Simulation summary

Crystal & Symmetry & Case & Theory & Result \\
\hline
tetragonal AcNbO4 & I4_1/a & - & r²SCAN+rVV10 & average volume per atom 15.1 Å³/atom \\
monoclinic FeGaLi2O4 & Pc & - & HSE & computed direct band gap 4.91 eV \\
orthorhombic Cu2Nb3Se6 & Cmc2_1 & - & r²SCAN+rVV10 & mass per unit volume 6.75 g/cm^3; energy above the convex hull of competing phases 1 meV atom⁻¹; crystal binding energy relative to isolated atoms 4.91 eV atom⁻¹; Fermi-level density of states 0.32 per eV per atom \\
HgCd3Se4 & P-43m & (110) surface & r²SCAN+rVV10 & surface energy 0.43 J m-2 \\
Cs8Hf4Se11 & C2 & no spin & r²SCAN+rVV10 & average volume per atom 37.2 Å³/atom \\
RbGe3As3 & Pnma & (001) surface & r²SCAN+rVV10 & ionization energy 2.85 eV \\
Li2Mg2Ag5 & I4/mmm & (110) surface & r²SCAN & surface energy 0.82 J m-2 \\
Nd4Sb3 & I-43d & - & r²SCAN+rVV10 & K_0 67 GPa \\
bixbyite indium(III) oxide & Ia-3 & interstitial H atom & r²SCAN, against HSE06's band edges & formation energy of H_i⁺ at the VBM relative to H2 gas -1.80 eV \\
trigonal GeInTe3 & P-31m & - & HSE & computed bandgap 0.79 eV \\
tetragonal Bi3Hg3Pu2 & P-4m2 & - & r²SCAN & mass per unit volume 13.02 g/cm^3; energy above the convex hull of competing phases 54 meV atom⁻¹; crystal binding energy relative to isolated atoms 2.19 eV atom⁻¹; Fermi-level density of states 0.98 per eV per atom \\
Cd15ZnO16 & Im-3m & element: Zn & r²SCAN, harmonic & r2SCAN-calculated lowest optical vibrational frequency at Γ (minus sign for imaginary modes) 94 cm-1; highest Γ-point phonon frequency without LO-TO splitting (r2SCAN) 448 cm-1; lowest wavenumber of the cell-doubling phonons calculated with r2SCAN (negative if imaginary) 61 cm-1; largest imaginary phonon frequency (r2SCAN, given as negative, 0 if none) 0 cm-1; r²SCAN maximum phonon frequency ω_max 484 cm-1; r²SCAN mean phonon frequency 229 cm-1 \\